- FePtCu [Imm2]: DFT (r2SCAN) unit cell dimension a 2.711 angstrom, unit-cell edge length b 3.673 angstrom, unit cell dimension c 7.923 angstrom
- IrAgCu2Al4 [P3m1]: DFT (r2SCAN) unit cell dimension a 4.197 angstrom, unit cell dimension c 7.844 angstrom
- NbTi₂C₃ [P-3m1]: DFT (r2SCAN) unit cell dimension a 3.103 angstrom, unit cell dimension c 7.572 angstrom
- Zr₅C₃N₂ [R-3m]: DFT (r2SCAN) unit cell dimension a 3.297 angstrom, unit cell dimension c 40.43 angstrom